{"compound": "rhombohedral lanthanum aluminium oxide", "space_group": "No. 167", "system": "calcium atom occupying a lanthanum lattice site (Ca(La)), minimum-energy configuration at every charge state", "method": "DD-r2SCAN", "remark": "rough, as the host's stress is far from linear; not checked against measurements", "pressure dependence of the (+1/0) level above E_V, d(E_T − E_V)/dP [meV/GPa]": -4, "pressure coefficient of the energy separation from the (+1/0) level up to the CBM [meV/GPa]": -4}
{"compound": "α-quartz germanium(IV) oxide", "space_group": "No. 152", "system": "aluminum-nitrogen pair (Al(Ge)–N(O)), minimum-energy configuration at every charge state", "method": "DD-r2SCAN", "remark": "depends on the cell's size; its two charges lie on unlike sites or axes; not checked against measurements", "pressure dependence of the (+1/0) level above E_V, d(E_T − E_V)/dP [meV/GPa]": 80, "pressure coefficient of the energy separation from the (+1/0) level up to the CBM [meV/GPa]": -33}